First-principles data

Calculations on YNiSb (F-43m) with GW (G0W0 from PBE) yield a calculated smallest direct gap of 1.604 eV.
Calculations on C10H6Br2AgI4N2 (P-1, no. 2) (at 1 GPa) with HSE06+D3(BJ) yield a calculated band gap of 0.00 eV.
Calculations on MoZrHfO6 (Cm, no. 8) with LDA yield a largest spin moment on one atom of 1.538 μB.
With PET-OMat-S+D3(BJ) (machine-learned potential), we obtain for Zn6CdS7 (R3m, no. 160) a shear modulus (Hill average) of 29.98 GPa, a Young's modulus (Hill average) of 79.05 GPa, an elastic constant C11 of 119.7 GPa, an elastic constant C12 of 50.19 GPa, an elastic constant C13 of 44.30 GPa and an elastic constant C33 of 135.8 GPa.
Calculations on CuYO3 (R-3c, no. 167) with r2SCAN yield a refractive index at 589 nm of 1.560, a refractive index at 193 nm of 2.266 and an extinction coefficient at 193 nm of 0.300.
With PBEsol, we obtain for InCaI3 (R3m, no. 160) (remark: doubtful) a hole mass (harmonic mean over directions) of 1.077 m_e.
With MACE-MPA-0 (machine-learned potential), we obtain for Bi2In2Ca (P63/mmc, no. 194) a volume of 35.4 Å³ per atom.
Calculations on K3ClBr2 (P-3m1) with evGW0@r²SCAN yield a calculated smallest direct gap of 7.773 eV.
Calculations on Cu4Ag3Pt (Pmm2, no. 25) (+1.5% biaxial strain in the (100) plane) with vdW-DF-C09 yield a density of states within about 0.2 eV of the Fermi level of 0.241 states/eV per atom.
With GFN1-xTB (tight binding), we obtain for zinc-blende SiGe (F-43m) a calculated band gap of 0.34 eV. As measured, Si0.5Ge0.5 (alloy, amorphous) has an optical gap of 1.45 eV (film, hydrogenated a-Si,Ge:H, about 50 at.% Ge, glow discharge, Tauc plot).
With r2SCAN, we obtain for ordered MgHf0.5Zr0.5IrGa (P-4m2, no. 115) a volume of 17.0 Å³ per atom.
Calculations on Pt4Co (I4/mmm, no. 139) (spins alternating (101) planes) with r2SCAN (remark: doubtful: it includes the strain energy of another functional's geometry) yield an energy relative to the ferromagnetic start of 108.9 meV per Co atom.
With r2SCAN, we obtain for Hf3Pd2Al3 (P-62m) (-3% uniaxial strain along [1-100]) a volume of 18.2 Å³ per atom.
With r2SCAN, we obtain for Bi2Si2O7 (C2/m, no. 12) (+1% biaxial strain in the (001) plane, other dimensions held) a hole mass (harmonic mean over directions) of 0.920 m_e, an energy relative to the unstrained cell of 1.964 meV/atom and a mean in-plane stress, positive in tension of 2.690 GPa.
With HSE06, we obtain for AgGaO2 (Pna21) (+0.5% biaxial strain in the (100) plane) a calculated smallest direct gap of 1.929 eV and a median energy of the optical transitions of 8.864 eV. In experiments on unstrained AgGaO2 (β, cristobalite structure, Pna21), the band gap is 2.18 eV.
Calculations on Ta3W2Mo3 (Imm2) with AM05 yield a density of states within about 0.2 eV of the Fermi level of 0.532 states/eV per atom.